Calculated properties

thermal ALD of TaN on N-terminated ε-TaN(10-11) from Ta(CH3)3Cl2, then (CH3)2NNH2, doses: 10 Pa for 2 s then 100 Pa for 10 s, with 5 s purges by a mean-field microkinetic model on rev-vdW-DF2 (worse than guessing on published processes) (remark: this model missed its lab check; the model lacks some of a nitride's states, so a lack of growth may be false; growth from the precursor alone may be false; the model has no sink for the precursor's carbon, so any that stays limits growth; no growth of TaN, with solid C favoured; that may be false, as this functional puts deposition too far uphill) => net N deposition per ALD cycle at 400 °C 0.0067 atoms/nm², net Ta deposition per ALD cycle at 400 °C 0.0066 atoms/nm²